Simulation summary

## LiSbF6 (R-3)
r2SCAN results
magnetization M: 0.00 μB per atom

## Ta5WPb (P4/nmm)
r²SCAN+rVV10 results
magnetization M: 0.00 μB per atom

## Ag₃RhCl₆ (P2₁/c)
r2SCAN results
magnetization M: 0.00 μB per atom

## Li₆CaCeN₄ (P2/m)
r2SCAN results
magnetization M: 0.00 μB per atom

## Ga₂AlI₅ (P2₁/c)
r2SCAN results
magnetization M: 0.00 μB per atom

## NaAg (Fd3̄m)
r²SCAN+rVV10 results
magnetization M: 0.00 μB per atom

## marcasite-type RuSb₂ (Pnnm)
r²SCAN+rVV10 results
magnetization M: 0.00 μB per atom

## Mg2Ni5B2 (R-3m)
r2SCAN results
magnetization M: 0.00 μB per atom

## TlAlSe₂ (I4/mcm)
HSE06+D3 results
magnetization M: 0.00 μB per atom

## Rb₂CaHf₁₁N₁₆ (P2₁/c)
r2SCAN results
magnetization M: 0.00 μB per atom

## SrYNi₄ (F4̄3m)
r2SCAN results
magnetization M: 0.03 μB per atom

## PtRhF5 (Imma)
r2SCAN results
magnetization M: 0.00 μB per atom

## Sr₃Be₄N₄Te (P4/nbm)
r2SCAN results
magnetization M: 0.00 μB per atom

## Na₂CaMg (P4mm)
r2SCAN results
magnetization M: 0.00 μB per atom

## ZrVGe (P4/nmm)
PBE results
magnetization M: 0.00 μB per atom

## Sr₃La₅In₈ (Pm3̄m)
r²SCAN+rVV10 results
magnetization M: 0.06 μB per atom

## LaLuTe₃ (Cmcm)
PBE results
magnetization M: 0.00 μB per atom

## La2Fe (P42/mnm)
PBE results
magnetization M: 0.00 μB per atom

## Y₂PdAg (Fm3̄m)
r2SCAN results
magnetization M: 0.00 μB per atom

## ZrTe₃ (P2₁/m)
PBE results
magnetization M: 0.00 μB per atom

## gasparite-(La) (LaAsO₄)
r²SCAN+rVV10 results
magnetization M: 0.00 μB per atom

## OsAl (P4/nmm)
PBE results
magnetization M: 0.00 μB per atom

## CaTi(BO₃)₂ (P3̄1c)
r2SCAN results
magnetization M: 0.00 μB per atom

## BaLaCuO4 (I4mm)
PBEsol results
magnetization M: 0.00 μB per atom